Formula	Symmetry	Case	Method	Result
YGaN₂	P4̄m2	(001) biaxial strain, ε = -2%	DFT (PBEsol)	volume 14.2 Å³/atom
sphalerite (ZnS)	-	(001) biaxial strain, ε = -1.5%	PET-OMat-S (machine-learned potential)	energy relative to the unstrained cell 2.677 meV/atom; mean in-plane stress, positive in tension -1.423 GPa